Simulation summary

GaKGeSe4 (I-4)
functional: r2SCAN
enthalpy of formation: -0.76 eV atom⁻¹

Sn3Ag2Au2Ba2Ge (C2)
functional: PBEsol
enthalpy of formation: -0.52 eV atom⁻¹